Calculated properties

crystal	space group	case	theory	remark	result
NiCp(NO) adsorbed on Al-terminated NiAl(100)	-	-	r2SCAN+rVV10//rev-vdW-DF2	the same calculation in rev-vdW-DF2 missed its lab check; an adsorbate's ring lies on the surface, and has nearly left its metal	ΔE_ads (negative for stable adsorption) -4.20 eV; ΔE_form, energy zero set by solid Ni and CH4, NH3, H2O and H2 gases 6.19 eV
β-Ga2O3	C2/m	Pd on Ga's site, charge 0, spin 1/2, on the Ga site with 6 O at a mean 2.00 Å, about C1 symmetry, nucleus: O with 3 Ga at 1.88 to 2.13 Å and 1 Pd at 2.00 Å, 2.0 Å from the atom with the most spin	HSE06	the sign means little, as η is near 1	nuclear quadrupole coupling constant of ¹⁷O -3.16 MHz; electric field gradient asymmetry parameter 0.98
unpassivated (110) face of rutile-structured SnO2	-	ordered monolayer of the carboxylic acid C12H24O3 (R-COOH → RCOO* + H*, R = 11-hydroxyundecyl, H* on a surface anion), 2.33 molecules per nm², 1 per cell	BEEF-vdW on rev-vdW-DF2 geometries	this kind of calculation missed its lab check; sensitive to the slab's thickness; such changes were mostly too negative	work function change upon coating (vacuum level shift, no band bending) -1.72 eV
amorphous In-Ga-Zn oxide (In:Ga:Zn = 2:3:1)	-	Zn atom (bonded to 4 O; 3.90 Å from the defect) at interstitial H (charge -1; as a hydroxyl; nearest metals Zn at 2.4 Å, Ga at 2.6 Å, In at 2.7 Å, In at 2.8 Å and Ga at 3.0 Å)	r2SCAN	not checked against measurements; a learned potential made the glass; it may ionize in a larger cell; metals trap two of the electrons, and in HSE06 such forms are almost never as stable as charge +1; without the cell's charged background, about 0.2 eV higher per unit of positive charge; with the core hole its sign may differ	Zn 1s binding energy shift without final-state effects, relative to the Zn average in the defect-free film -0.08 eV; initial-state zinc 1s core-electron binding energy minus that of the same atom without the defect -0.22 eV
heterobilayer with HfS2 on top of polar CuInP2Se6	-	√3×√3 on 1×1 cells, rotated by 30°, the polar layer strained to fit, the polar layer's dipole towards HfS2, which lies on its side with the Cu	r2SCAN+rVV10	not checked against measurements	valence band maximum relative to the vacuum above, at Γ in the supercell's folded zone -5.544 eV; VBM weight on layer 1 from the bottom 100 %; VBM weight on layer 2 from the bottom 0.00 %; EC − E_vac,top at M (supercell folded Brillouin zone) -5.118 eV; layer-projected weight of the conduction band minimum (CBM) on layer 1 from the bottom 1 %; layer-projected weight of the conduction band minimum (CBM) on layer 2 from the bottom 99 %
bare monoclinic HfO2(001)	-	surface O atom (bonded to Hf, and to C of the adsorbate; 0.2 Å above the adsorbate-free surface's top heavy atom) beside intact adsorbed hexafluoroacetylacetone (enol), coverage 0.95 per nm²	r2SCAN+rVV10	the surface is metastable, as it has a lower form; at best metastable, as a reacted form is lower; a bond of the surface opens	O-Hf bond distance 2.07 Å; O–C(ads) bond length 1.35 Å
reaction CoCp(CO)2* → CoCp(CO)* + CO* on Si-terminated CoSi2(111) precovered with 6.1 Co per nm²	-	1.49 nm² cell	RPBE//rev-vdW-DF2	an adsorbed state may be short-lived; it may split as it lands	barrier height from the adsorbed reactant to the transition state 0.08 eV
NaCl-type GaN with 25% Mg and 8.33% W substitution on the cation sublattice	-	stress-free, one quasi-random Ga32Mg12W4N48 cell	PBEsol	not checked against measurements	cell length a 4.274 Å
the aqueous cleavage of the Ge-O bond of Ge(OH)-OGeOH (a cluster model of GeO) by acid hydrolysis with H3O⁺	-	3 further explicit waters, etchant at 1 mol/L, associative path	PBE0-D3(BJ)/SMD//B3LYP-D4	this method missed its lab check; the change with temperature is unreliable	log10 of the pseudo-first-order Eyring rate constant per bond in s⁻¹ at 80 °C and 1 mol/L etchant 7.6; log10 of the pseudo-first-order Eyring rate constant per bond in s⁻¹ at 160 °C and 1 mol/L etchant 6.7
H2O2* → 2 OH* on PF3-precovered Ir(111) (2.9 PF3/nm²)	-	1.03 nm² cell	rev-vdW-DF2	not checked against measurements	reaction energy E_rxn, non-interacting separate adsorbates -2.33 eV
Al on Zn's site with added H near the interface of amorphous Al2O3 on ZnO(11-20)	-	2.3 Å into the ZnO from interface 1	HISS	one site in one model; not checked against measurements	final-minus-initial energy of the passivation reaction, exchanging atoms with molecular H2, at EF = Ev + Eg/2 of ZnO -0.91 eV
otherwise hydrogen-terminated Si(111) surface	-	band of the antisymmetric deformation of SiH3 bonded to Si (2 modes per cell) at the reacting site after the step Si2H6(g) → Si2H5* + H* (at two neighbouring top atoms (bare Si and bare Si)), 1.2 nm² cell	PBEsol	not checked against measurements; the product may have lower forms	integrated IR absorption intensity per cell, polarised along the surface normal 33 km/mol
Sb at the Σ7 symmetric tilt grain boundary with [0001] tilt axis and (21-30) boundary plane in hcp Ru	-	one solute atom per 0.61 nm²	RPBE	the same calculation in r2SCAN missed its lab check	minimum segregation energy over all sites, relative to a substitutional site in bulk Ru (negative if bound) -1.35 eV
gaseous Rh(Me-amd)	-	name: (N,N'-dimethylacetamidinato)rhodium	G0W0@ωB97X-D3(BJ)//ωB97X-D3(BJ)	not checked against measurements; a ground state's spin is unsure	ionization energy of occupied level 13, counted from the highest, degenerate levels grouped 14.6 eV; ionization energy of occupied level 14, counted from the highest, degenerate levels grouped 15.4 eV; ionization energy of occupied level 15, counted from the highest, degenerate levels grouped 16.0 eV; ionization energy of occupied level 16, counted from the highest, degenerate levels grouped 16.1 eV; ionization energy of occupied level 17, counted from the highest, degenerate levels grouped 17.1 eV; ionization energy of occupied level 18, counted from the highest, degenerate levels grouped 21.0 eV
NbN	P-6m2	Cr on Nb's site	r2SCAN	not checked against measurements	defect formation energy of dissolved Cr, chemical potentials fixed by bulk Cr and bulk Nb 2.24 eV
hydroxylated monoclinic ZrO2(001), with 7.5 bridging OH per nm², after replacing 5.6 OH per nm² by Br	-	reaction OH(surface) + HBr(g) → Br(surface) + H2O(g), 1.07 nm² cell	rev-vdW-DF2//r2SCAN+rVV10	not checked against measurements	integral reaction energy at this coverage, averaged from zero coverage 0.04 eV; coverage-averaged reaction energy, 3.7 nm⁻² → this coverage 0.12 eV
α-Al2O3	-	defect pair of Mg substituting for Al and a H interstitial defect, net spin 1 μB at charge +1 and 0 μB at charge 0, in a metastable form at charge +1	DD-r2SCAN	one charge is never the lowest (negative U); from an extrapolated curve; such values missed their lab check	reorganization energy in charge state +1, from the optimized geometry of charge state 0 1.61 eV; S (q = +1, from the q = 0 geometry) 26
clean Ge(111)-2×2 with adatoms	-	reaction H2S(g) → SH* + H* (dissociative adsorption; SH goes to the Ge adatom and H to the Ge rest atom) at an adatom and the nearest rest atom (bare Ge and bare Ge), 1.66 nm² cell	RPBE//r2SCAN+rVV10	r2SCAN+rVV10 missed its lab check on barriers	activation barrier from the adsorbed state 0.25 eV; transition-state energy relative to the separated reactants 0.34 eV; activation energy of the reverse reaction 1.00 eV; energetic span δE, max(Ej − Ei) with state j after state i 0.34 eV
oxygen interfacial diffusion at the coincidence-lattice interface of Ru(0001) against N-terminated TiN(111)	-	matched at 16:13 surface cells, rotated by 13.9°, TiN strained by 0.3% and 0.3%	r2SCAN	this method missed its lab check; an idealized interface	relative energy of substitutional O, referenced to the most stable O state there 0.00 eV
aqueous cleavage of the Si-O bond of Si(CH3)2-O in the ring Si(CH3)2O(SiH2O) (a cluster model of a low-k organosilicate) by acid hydrolysis with H3O⁺	-	3 further explicit waters, etchant at 1 mol/L, associative path	PBE0-D3(BJ)/SMD//B3LYP-D4	this method missed its lab check; probably too high, as the hydronium must stay beside the bond	effective activation Gibbs energy at 25 °C (maximum rise above the lowest preceding minimum, reactants included) 49.6 kJ/mol; log10 of the pseudo-first-order Eyring rate constant per bond in s⁻¹ at 25 °C and 1 mol/L etchant 4.1
Pd2Si	P-62m	Cl diffusing interstitially, on the way Cl takes a site of Pd and pushes that atom out, in the fastest direction, nearly isotropic, under 1 bar each of HCl and H2, as if the solution stayed dilute and no compound formed	r2SCAN+rVV10 + harmonic transition-state theory on rescaled r2SCAN geometries and vibrations	not checked against measurements; the whole cell distorts at a saddle, so it may depend much on the cell's size; the small cell strains the saddle, raising its energy; the barrier within one plane is at rougher settings; one hop wasn't confirmed by a DFT saddle, so a barrier may be higher; a lower path may have been missed	common logarithm of the permeability coefficient in atoms per metre per second at 100 °C -54.7; common logarithm of the permeability coefficient in atoms per metre per second at 400 °C -22.5; common logarithm of the permeability coefficient in atoms per metre per second at 800 °C -7.4
NiSi	Pnma	dissolved Rh, rich limits set by the pure elements or spontaneous vacancies, ignoring other compounds	RPBE on r2SCAN geometries	not checked against measurements	activation energy for interstitial diffusion at equilibrium under Ni-rich conditions, referenced to the most stable site 3.23 eV; activation energy for interstitial diffusion at equilibrium under Si-rich conditions, referenced to the most stable site 4.15 eV
Ru(EtCp)2 adsorbed on bare β-Si3N4(0001)	-	coverage 0.67 per nm², intact	rev-vdW-DF2//r2SCAN+rVV10	not checked against measurements; partly dissociated, with a bond stretched by over 18%; the surface is metastable, as it has a lower form	binding energy to the surface (negative if bound) -3.37 eV
OSG (SiCOH) with a Si-CH2-Si to Si-O-Si ratio of 1:3 (Si32C16O48H32 cell)	-	reaction Si-O + H2S → Si-SH + H-O of one molecule with one Si-O bond, at one 1.62 Å bond picked as typical, with the attacked Si bonded to 4 O, and the leaving O to 2 Si at an angle of 136° to the bond	PBE0-D3(BJ) on r2SCAN+rVV10 geometries	the same calculation in r2SCAN+rVV10 missed its lab check on reaction energies; the glass is a bond-switching model	product-state energy with the free molecule plus empty glass as the zero of energy (negative = more stable) 1.28 eV
added hydrogen atom in amorphous W4N	-	mean over cells, no tunneling	RPBE + harmonic transition-state theory on rescaled r2SCAN geometries and vibrations	not checked against measurements; for H in metallic glasses such barriers are mostly above the measured ones; a learned potential made the glass; may be off by several orders of magnitude	log₁₀ D (D in m²/s) at 25 °C -22.0; log₁₀ D (D in m²/s) at 100 °C -18.9; log₁₀ D (D in m²/s) at 400 °C -13.4
amorphous InGaZnO4 of low density (5.53 g/cm³)	-	O atom (neighbours Ga at 1.82 Å (which has 4 O), Zn at 1.95 Å (4 O), Ga at 1.96 Å (3 O); 3.04 Å from the defect) at an O vacancy (charge 0; the missing O was bonded to 1 In and 2 Ga; nearest metals Ga at 1.5 Å, In at 1.7 Å, Ga at 2.5 Å, Zn at 3.3 Å and In at 3.4 Å), 1 eV broadening, energy scale calibrated to ZnO's measured peak	r2SCAN with a full core hole	not checked against measurements; a learned potential made the glass	O K-edge absorption cross section at the 1st of 3 peaks 1.11 Mb; O K-edge XAS peak cross-section (peak 2 of 3) 0.51 Mb; O K-edge absorption cross section at the 3rd of 3 peaks 0.50 Mb
adsorbate-free Al(111) surface	-	ordered monolayer of the phosphonic acid C12H27O3P (R-PO(OH)2 → RPO3H* + ½ H2, R = dodecyl), 3.63 molecules per nm², 1 per cell	BEEF-vdW on rev-vdW-DF2 geometries	this kind of calculation missed its lab check; such changes were mostly too negative; a thicker slab binds a little more weakly	work function shift ΔΦ on coating -1.63 eV
cleavage of MoO2Br2* into MoO2Br* + Br* on a tetragonal MoSi2(112) slab terminated by Si and pre-covered by 4.0 N(CH3)2 per nm²	-	1.24 nm² cell	r2SCAN+rVV10//rev-vdW-DF2	the same calculation in rev-vdW-DF2 missed its lab check on clean surfaces' barriers; the saddle has no imaginary mode on a rigid slab; the surface itself rearranges	change in transition-state energy from the clean surface, with both energies relative to the gas 0.57 eV
N on O's site with added H near the interface of amorphous SiO2 on β-Ga2O3(-201)	-	3.1 Å into the β-Ga2O3 from interface 1	r2SCAN	one site in one model; a metastable level in HSE06; the passivant doesn't stay bonded at the defect; the same calculation in HSE06 missed its lab check	charge transition level (CTL) +2/+1 with the β-Ga2O3 VBM set to zero 0.11 eV; charge transition level (CTL) +1/0 with the β-Ga2O3 VBM set to zero 0.27 eV
non-crystalline Ga-Zn oxide of metal composition Ga:Zn = 1:2	-	Zn atom (neighbours O at 1.89, 1.92, 1.98 and 2.06 Å; nearest metal Zn at 3.00 Å; 2.43 Å from the defect) at interstitial H (charge +1; as a hydroxyl; nearest metals Ga at 2.3 Å, Zn at 2.4 Å, Ga at 2.4 Å, Ga at 2.6 Å and Zn at 2.7 Å)	LAK on r2SCAN geometries	such values missed their lab check; a learned potential made the glass	electric quadrupole interaction constant C_Q(⁶⁷Zn) 21.6 MHz; quadrupolar asymmetry parameter ηQ 0.78
2H polytype of WS2 (P63/mmc) with iodine replacing 6.25% of the sulfur (2.3×10²¹ dopant atoms per cm³)	-	bulk layered crystal, periodic array of neutral dopants, at the undoped r2SCAN+rVV10 lattice, no spin-orbit coupling	TASK on r2SCAN+rVV10 geometries	not checked against measurements	carrier group velocity at the Fermi surface divided by that of the pristine host band, corrected for the array's zone folding 1.07; unfolded spectral weight at the Fermi level 79 %; fraction of the band's weight on iodine at the Fermi surface 6.3 %; wavefunction weight of the undoped band on the replaced atom at kF 2.6 %
Sr-Ge co-doped h-BN-like GaN (16.7% Sr, 16.7% Ge of cation sites), constrained to be planar	-	stress-free, one quasi-random Ga32Sr8Ge8N48 cell	r2SCAN+rVV10	not checked against measurements	total energy difference with respect to the wurtzite phase 442.6 meV per formula unit